Within MACE-MPA-0 (machine-learned potential), TaNb5AsBi5 (Imm2) is found to have an enthalpy of formation of 0.2 eV atom⁻¹.

CaNb2O6 (C2/m) (-1% biaxial strain in the (001) plane) was studied in BEEF-vdW, where its elastic strain energy equals 1.946 meV per atom and its ⟨σ∥⟩ (tension positive) equals -1.972 GPa.

Within r2SCAN+SOC, Ca2AgZn3 (R-3m) is found to have a DOS near EF (about ±0.2 eV) of 0.469 states/eV per atom.

HfPt5Al (P4/mmm) was studied in hybrid DFT (HSE06), where its calculated band gap equals 0.0 eV.